DFT results

formula & system & theory & remark & bulk-referenced electron affinity (positive polarization face) [eV] & electron affinity from the bulk CBM at the negative polar surface [eV] \\
\hline
Pca2_1 ZrO$_{2}$ (011) slab in vacuum (8 cation layers) & P along [001], double-sided H$_{2}$O adsorption (2 per face) with 1 H⁺ removed at P+ and re-adsorbed at P−, all per 38 Å² cell & r2SCAN+rVV10 & not checked against measurements; sensitive to the arrangement of H; the k-mesh can miss a band edge & 2.92 & 1.79 \\